Computed values

a-InGaZnO4 at a low density of 5.24 g/cm³, O atom (bonded to 2 In and 1 Ga; 3.71 Å from the defect) at an O vacancy holding one H (charge +1; as H on metal; the missing O was bonded to 2 In and 2 Zn; nearest metals In at 2.2 Å, Zn at 2.3 Å, Zn at 3.2 Å, In at 3.3 Å and Ga at 3.5 Å) | r²SCAN (remark: such values missed their lab check; a learned potential made the glass; includes a lasting rearrangement of the glass) | quadrupole coupling C_Q of ¹⁷O 5.14 MHz | field-gradient asymmetry η 0.75